Calculated properties

Formula	System	Functional	Remark	Energy relative to the wurtzite film [meV per formula unit]
layered hexagonal (held flat) GaN with Ca on 8.33% of the cation sites and Hf on 8.33% of the cation sites	clamped to the wurtzite phase's (0001) plane at +2% biaxial strain, one quasi-random Ga40Ca4Hf4N48 cell	GGA-PBEsol	not checked against measurements	324.2
layered hexagonal (held flat) AlN with Mg on 8.33% of the cation sites and Zr on 8.33% of the cation sites	clamped to the wurtzite phase's (0001) plane at 0% biaxial strain, one quasi-random Al40Mg4Zr4N48 cell	r²SCAN	not checked against measurements	328.2